First-principles data

We ran HSE06 hybrid DFT on AlBAs₂ [R3m] (keeping the AlBP₂ lattice) and found that its theoretical smallest direct gap is 1.900 eV. When ordered Ga₀.₇₅In₀.₂₅P [P3m1] is calculated with PET-MAD-S 1.6+D3(BJ) (machine-learned potential), the formation energy is -0.44 eV per atom. When ordered Hf₀.₅Zr₀.₅ [R3̄m] is calculated with PET-OMat-S (machine-learned potential) (remark: without LO-TO splitting), the highest zone-center phonon frequency is 108 cm⁻¹. When FePdNiPt [P4/mmm] (ε_biax = +1.2% in the (001) plane) is calculated with MACE-MPA-0 (machine-learned potential), the volume is 13.9 Å³ per atom. When SnSi₅C₆ [P3m1] ((0001) in-plane biaxial strain of -4.5%, no out-of-plane cell relaxation) is calculated with GFN1-xTB (tight binding), the mean electron effective mass is 0.99 electron masses. When VSi [Amm2] ([001] axis strained uniaxially by -0.5%) is calculated with MACE-MPA-0 (machine-learned potential) (remark: doubtful: it relaxed to a cell whose proportions differ from the given one's by over 8%), the energy relative to the unstrained cell is 0.079 meV/atom and the uniaxial stress, positive in tension is -0.387 GPa. We ran DFT (PBE) on LaAgV2O6 [P4/mmm] (remark: doubtful) and found that its spin polarisation near the Fermi level is 81.53 %. We ran DFT-LDA on In₂GaAlO₆ [P6̄m2] (under an applied pressure of 2 GPa) (remark: doubtful) and found that its hole mass (harmonic mean over directions) is 1.758 m_e. We ran r2SCAN meta-GGA on LiBO₂ [P2₁/c] (remark: doubtful) and found that its hole mass (harmonic mean over directions) is 2.190 m_e. We ran optB88-vdW on Ge₉SnSi₂ [Cm] ([010] axis strained uniaxially by +3%) and found that its energy relative to the unstrained cell is 7.117 meV/atom and its uniaxial stress, positive in tension is 3.043 GPa. We ran DFT (PBEsol) on CrCS [Pmn2₁] ([001] axis strained uniaxially by -1%) and found that its density of states within about 0.2 eV of the Fermi level is 0.635 states/eV per atom, its energy relative to the unstrained cell is 1.147 meV/atom and its uniaxial stress, positive in tension is -3.208 GPa. When Li2NiP2O7 [Imma] is calculated with PET-OMat-S (machine-learned potential), the volume is 12.8 Å³ per atom. We ran DFT (PBE) on NaLiNi₄O₆ [P3̄m1] and found that its volume is 9.3 Å³ per atom. When Ca₂ZrTiO₆ [Fm3̄m] is calculated with vdW-DF, the formation energy is -3.41 eV per atom. When MnNbGa₂ [P2₁] (keeping the MnNbSi₂ lattice) is calculated with r2SCAN meta-GGA, the density of states within about 0.2 eV of the Fermi level is 0.663 states/eV per atom, the spin polarisation near the Fermi level is 8.07 % and the largest spin moment on one atom is 2.648 μB. We ran DFT (PBE) on Ba₂TiTaO₆ [P4/mmm] and found that its formation energy is -3.17 eV per atom.